Within HSE06, a Ni(Si) center in zincblende Si0.5Ge0.5 [F-43m] (alloy with ordered site occupancies, energetically preferred defect structure taken separately for each charge) (remark: not checked against measurements) is found to have a lowest principal value of the elastic dipole (positive if it expands the crystal) (charge +1, Fermi level at the valence band top) of -4.6 eV, a middle principal value of the elastic dipole (positive if it expands the crystal) (charge +1, Fermi level at the valence band top) of -4.6 eV and a highest principal value of the elastic dipole (positive if it expands the crystal) (charge +1, Fermi level at the valence band top) of 2.4 eV. Within r²SCAN, the Ti(Si)-Be(Si) associate in 4H-silicon carbide (lowest formation energy configuration for each q) (remark: not checked against measurements) is found to have a lowest principal value of the elastic dipole (positive if it expands the crystal) (charge -1, Fermi level at the valence band top) of 4.0 eV, a middle principal value of the elastic dipole (positive if it expands the crystal) (charge -1, Fermi level at the valence band top) of 6.9 eV and a highest principal value of the elastic dipole (positive if it expands the crystal) (charge -1, Fermi level at the valence band top) of 8.5 eV. Within RPBE, the v(Co)-Re(Co) associate in hcp cobalt (in the lowest-lying minimum on its diffusion path) (remark: a rival form or path lies close; this method missed its lab check) is found to have a lowest principal value of the elastic dipole (positive if it expands the crystal) of -1.8 eV, a middle principal value of the elastic dipole (positive if it expands the crystal) of -0.5 eV and a highest principal value of the elastic dipole (positive if it expands the crystal) of 0.9 eV. Within HSE06, the N(C)-Be(C) associate in carbon [Fd-3m] (lowest formation energy configuration for each q) is found to have a lowest principal value of the elastic dipole (positive if it expands the crystal) (charge -1, Fermi level at the valence band top) of 7.9 eV, a middle principal value of the elastic dipole (positive if it expands the crystal) (charge -1, Fermi level at the valence band top) of 9.1 eV and a highest principal value of the elastic dipole (positive if it expands the crystal) (charge -1, Fermi level at the valence band top) of 9.1 eV. Within DD-r²SCAN, P on Te's site next to a vacancy of Zn in ZnTe [F-43m] (in its lowest form at each charge) (remark: not checked against measurements) is found to have a lowest principal value of the elastic dipole (positive if it expands the crystal) (charge -1, Fermi level at the valence band top) of -8.2 eV, a middle principal value of the elastic dipole (positive if it expands the crystal) (charge -1, Fermi level at the valence band top) of -3.6 eV and a highest principal value of the elastic dipole (positive if it expands the crystal) (charge -1, Fermi level at the valence band top) of 0.1 eV. Cu on Zn's site next to Ga on Zn's site in wurtzite ZnO [P63mc] (in its lowest form at each charge) was studied in r²SCAN (remark: not checked against measurements), where its lowest principal value of the elastic dipole (positive if it expands the crystal) (charge +1, Fermi level at the valence band top) equals -1.0 eV, its middle principal value of the elastic dipole (positive if it expands the crystal) (charge +1, Fermi level at the valence band top) equals 1.3 eV and its highest principal value of the elastic dipole (positive if it expands the crystal) (charge +1, Fermi level at the valence band top) equals 3.3 eV. Within HSE06, Mg on Al's site next to Ti on Al's site in wurtzite AlN [P63mc] (in its lowest form at each charge) (remark: not checked against measurements) is found to have a lowest principal value of the elastic dipole (positive if it expands the crystal) (charge +1, Fermi level at the valence band top) of 9.9 eV, a middle principal value of the elastic dipole (positive if it expands the crystal) (charge +1, Fermi level at the valence band top) of 10.7 eV and a highest principal value of the elastic dipole (positive if it expands the crystal) (charge +1, Fermi level at the valence band top) of 10.8 eV. Sr on Hf's site next to a vacancy of O in monoclinic HfO2 [P21/c] (in its lowest form at each charge) was studied in HSE06 (remark: not checked against measurements), where its lowest principal value of the elastic dipole (positive if it expands the crystal) (charge 0) equals 9.0 eV, its middle principal value of the elastic dipole (positive if it expands the crystal) (charge 0) equals 10.8 eV and its highest principal value of the elastic dipole (positive if it expands the crystal) (charge 0) equals 16.6 eV. Within r²SCAN, a Zn(i) center in boron nitride [F-43m] (in the lowest-lying minimum on its diffusion path) (remark: not checked against measurements) is found to have a lowest principal value of the elastic dipole (positive if it expands the crystal) (charge 0) of 37.0 eV, a middle principal value of the elastic dipole (positive if it expands the crystal) (charge 0) of 42.9 eV and a highest principal value of the elastic dipole (positive if it expands the crystal) (charge 0) of 72.6 eV. The O(i)-Ge(Al) associate in alpha-aluminium oxide [R-3c] (lowest formation energy configuration for each q) was studied in HSE06 (remark: the pair may not be bound; not checked against measurements), where its lowest principal value of the elastic dipole (positive if it expands the crystal) (charge +1, Fermi level at the valence band top) equals 10.8 eV, its middle principal value of the elastic dipole (positive if it expands the crystal) (charge +1, Fermi level at the valence band top) equals 14.9 eV and its highest principal value of the elastic dipole (positive if it expands the crystal) (charge +1, Fermi level at the valence band top) equals 19.7 eV. The Ni(i)-Zn(Si) associate in silicon (lowest formation energy configuration for each q) was studied in DD-r²SCAN (remark: the spin is unsure), where its lowest principal value of the elastic dipole (positive if it expands the crystal) (charge 0) equals -0.2 eV, its middle principal value of the elastic dipole (positive if it expands the crystal) (charge 0) equals -0.2 eV and its highest principal value of the elastic dipole (positive if it expands the crystal) (charge 0) equals 8.8 eV. Within r²SCAN, the v(Si)-C(Si) associate in alpha-quartz silicon dioxide [P3221] (lowest formation energy configuration for each q) (remark: depends on the cell's size; not checked against measurements) is found to have a lowest principal value of the elastic dipole (positive if it expands the crystal) (charge 0) of -28.8 eV, a middle principal value of the elastic dipole (positive if it expands the crystal) (charge 0) of -5.9 eV and a highest principal value of the elastic dipole (positive if it expands the crystal) (charge 0) of 13.8 eV. Within r²SCAN, the v(Zn)-Sn(Zn) associate in zincblende zinc(II) sulfide [F-43m] (in the lowest-lying minimum on its diffusion path) (remark: a rival form or path lies close; not checked against measurements) is found to have a lowest principal value of the elastic dipole (positive if it expands the crystal) (charge 0) of 1.4 eV, a middle principal value of the elastic dipole (positive if it expands the crystal) (charge 0) of 1.7 eV and a highest principal value of the elastic dipole (positive if it expands the crystal) (charge 0) of 1.9 eV. Within r²SCAN, Ge on In's site next to N on O's site in bixbyite In2O3 [Ia-3] (in its lowest form at each charge) (remark: not checked against measurements) is found to have a lowest principal value of the elastic dipole (positive if it expands the crystal) (charge 0) of -10.5 eV, a middle principal value of the elastic dipole (positive if it expands the crystal) (charge 0) of -10.0 eV and a highest principal value of the elastic dipole (positive if it expands the crystal) (charge 0) of -7.3 eV. Within r²SCAN, Si on As's site next to Si on As's site in zinc-blende GaAs [F-43m] (in its lowest form at each charge) is found to have a lowest principal value of the elastic dipole (positive if it expands the crystal) (charge 0) of -9.2 eV, a middle principal value of the elastic dipole (positive if it expands the crystal) (charge 0) of 2.1 eV and a highest principal value of the elastic dipole (positive if it expands the crystal) (charge 0) of 4.2 eV. Within r²SCAN, the v(O)-Cl(O) associate in α-quartz germanium oxide [P3121] (in the lowest-lying minimum on its diffusion path) (remark: the pair may not be bound; a rival form or path lies close; depends on the cell's size; not checked against measurements) is found to have a lowest principal value of the elastic dipole (positive if it expands the crystal) (charge +3, Fermi level at the valence band top) of -9.2 eV, a middle principal value of the elastic dipole (positive if it expands the crystal) (charge +3, Fermi level at the valence band top) of 4.6 eV and a highest principal value of the elastic dipole (positive if it expands the crystal) (charge +3, Fermi level at the valence band top) of 6.0 eV. Ti on Mg's site next to interstitial H in MgO [Fm-3m] (in its lowest form at each charge) was studied in DD-r²SCAN (remark: the supercell may bias an open shell's anisotropy; not checked against measurements), where its lowest principal value of the elastic dipole (positive if it expands the crystal) (charge 0) equals 7.4 eV, its middle principal value of the elastic dipole (positive if it expands the crystal) (charge 0) equals 10.1 eV and its highest principal value of the elastic dipole (positive if it expands the crystal) (charge 0) equals 10.1 eV. The Si(Ga)-Mn(Ga) associate in gallium(III) nitride (lowest formation energy configuration for each q) was studied in DD-r²SCAN (remark: not checked against measurements), where its lowest principal value of the elastic dipole (positive if it expands the crystal) (charge +1, Fermi level at the valence band top) equals -9.8 eV, its middle principal value of the elastic dipole (positive if it expands the crystal) (charge +1, Fermi level at the valence band top) equals -2.8 eV and its highest principal value of the elastic dipole (positive if it expands the crystal) (charge +1, Fermi level at the valence band top) equals -0.7 eV. Within r²SCAN, an Ar(i) center in rhombohedral lanthanum aluminum oxide [R-3c] (in the lowest-lying minimum on its diffusion path) (remark: rough, as the host's stress is far from linear; a rival form or path lies close; not checked against measurements) is found to have a lowest principal value of the elastic dipole (positive if it expands the crystal) (charge 0) of 30.4 eV, a middle principal value of the elastic dipole (positive if it expands the crystal) (charge 0) of 35.3 eV and a highest principal value of the elastic dipole (positive if it expands the crystal) (charge 0) of 40.9 eV. Within HSE06, the N(Ge)-C(Ge) associate in germanium (lowest formation energy configuration for each q) is found to have a lowest principal value of the elastic dipole (positive if it expands the crystal) (charge 0) of -25.2 eV, a middle principal value of the elastic dipole (positive if it expands the crystal) (charge 0) of -25.2 eV and a highest principal value of the elastic dipole (positive if it expands the crystal) (charge 0) of 0.3 eV. Within DD-r²SCAN, the v(In)-S(As) associate in CuAu-I ordered In0.5Ga0.5As [P-4m2] (alloy with ordered site occupancies, energetically preferred defect structure taken separately for each charge) (remark: the spin is unsure; not checked against measurements) is found to have a lowest principal value of the elastic dipole (positive if it expands the crystal) (charge 0) of -14.0 eV, a middle principal value of the elastic dipole (positive if it expands the crystal) (charge 0) of -9.9 eV and a highest principal value of the elastic dipole (positive if it expands the crystal) (charge 0) of -3.5 eV. The La(Zr)-C(O) associate in monoclinic zirconium oxide [P21/c] (lowest formation energy configuration for each q) was studied in HSE06 (remark: not checked against measurements), where its lowest principal value of the elastic dipole (positive if it expands the crystal) (charge +3, Fermi level at the valence band top) equals 7.5 eV, its middle principal value of the elastic dipole (positive if it expands the crystal) (charge +3, Fermi level at the valence band top) equals 27.5 eV and its highest principal value of the elastic dipole (positive if it expands the crystal) (charge +3, Fermi level at the valence band top) equals 28.6 eV. Within DD-r²SCAN, the H(i)-La(Hf) associate in zircon-type hafnium orthosilicate (lowest formation energy configuration for each q) (remark: the supercell may bias an open shell's anisotropy; not checked against measurements) is found to have a lowest principal value of the elastic dipole (positive if it expands the crystal) (charge +2, Fermi level at the valence band top) of 26.3 eV, a middle principal value of the elastic dipole (positive if it expands the crystal) (charge +2, Fermi level at the valence band top) of 30.0 eV and a highest principal value of the elastic dipole (positive if it expands the crystal) (charge +2, Fermi level at the valence band top) of 41.5 eV. Within HSE06, the N(O)-Al(Si) associate in zircon-type ZrSiO4 (lowest formation energy configuration for each q) (remark: the supercell may bias an open shell's anisotropy; not checked against measurements) is found to have a lowest principal value of the elastic dipole (positive if it expands the crystal) (charge +3, Fermi level at the valence band top) of 2.0 eV, a middle principal value of the elastic dipole (positive if it expands the crystal) (charge +3, Fermi level at the valence band top) of 10.9 eV and a highest principal value of the elastic dipole (positive if it expands the crystal) (charge +3, Fermi level at the valence band top) of 20.7 eV.